First-principles data

Formula, System, Theory, Ionisation energy [eV]
Bi3SbS6, "(110) film, about 8 Å thick (on the ordered crystal's own axes), with Se for the outermost S", HSE06, 5.52